First-principles data

Formula	Space group	Case	Method	Remark	d_min(Mg–As), q = 0 [Å]
alpha-As2Te3	C2/m	Mg interstitial defect	r²SCAN+rVV10	the guest may have taken a host atom's site	2.56